* unsupported 8-cation-layer ZrO2 (-101) slab cleaved from the monoclinic P21/c phase, each face with 3 O exchanged for NH per 35 Å²: r2SCAN+rVV10 (remark: the same calculation in HSE06 missed its lab check; sensitive to the arrangement of H; the k-mesh can miss a band edge) ionisation energy from the bulk band edge (mean of both faces) 5.46 eV
* a free-standing (100) film of 8 cation layers cut from tetragonal (P42/nmc) HfO2, indexed on a 3.6 × 3.6 × 5.2 Å cell, with 3 × (O added as a peroxide) on each face per 37 Å² cell: one-shot HSE06 on r2SCAN+rVV10 orbitals and geometries (remark: this method missed its lab check; it may have no barrier to the lower form; only metastable; the k-mesh can miss a band edge) ionisation energy I from bulk E_v at the face with higher E_vac 9.76 eV, E_vac − E_VBM(bulk) on the side with the lower vacuum level 9.36 eV
* unsupported 8-cation-layer Hf0.5Zr0.5O2 (-101) slab cleaved from the monoclinic P21/c phase, alternating Hf/Zr planes, under +1.5% in-plane biaxial strain, no adsorbates: HSE06 on r2SCAN+rVV10 geometries (remark: not checked against measurements; the k-mesh can miss a band edge) mean ionization potential (IP) of the top and bottom surfaces 7.31 eV, χ (mean of both faces) 1.63 eV, theoretical bandgap (counting any surface states) 5.68 eV